SiC (P63mc), 4H polytype, in shear on (0001) along [2-1-10], other stresses relaxed
functional: r2SCAN
strain energy (at 21% shear strain): 225.8 meV/atom
strain energy (at 24.5% shear strain): 298.0 meV/atom
strain energy (at 28% shear strain): 376.0 meV/atom
strain energy (at 31.5% shear strain): 457.8 meV/atom
strain energy (at 33.2% shear strain): 499.3 meV/atom
strain energy (at 34.1% shear strain): 519.6 meV/atom